{"compound": "Sc2AlN3", "space_group": "P-3m1, No. 164", "system": "-1% biaxial strain in the (0001) plane", "method": "evGW0@PBEsol", "computed smallest direct gap [eV]": 3.064}